DFT results

HSE06@PBE predicts that trigonal ZrSn4S10 [P-3m1] ((0001)-plane biaxial strain: +0.8%) has a calculated bandgap of 1.8 eV.